DFT results

When the reaction SnH4(g) + H* → SnH3* + H2(g) (exchange with a surface group; the two bonds swap partners) at a surface Ge atom on hydrogen-terminated Ge(110) surface (surface cell area 1.36 nm²) is calculated with r2SCAN+rVV10 (remark: not checked against measurements), the ΔE‡ (from the adsorbed state) is 1.74 eV, the TS energy vs. separated reactants is 1.56 eV and the overall energy barrier including desorption (largest rise from any state to a later one) is 1.74 eV.
We ran ωB97M-V//r2SCAN+rVV10 on the reaction Si-H* + Hf(NEtMe)4 → Si-NEtMe* + HfH(NEtMe)3 (ligand's swap with surface hydrogen) on Si(100)-2×1 with both atoms of every dimer capped by a single H (surface cell area 1.18 nm²) (remark: not checked against measurements; crowded by its periodic images) and found that its ΔE‡ (from the adsorbed state) is 1.04 eV, its TS energy vs. separated reactants is 0.03 eV and its reverse reaction barrier relative to the adsorbed product state is 0.80 eV.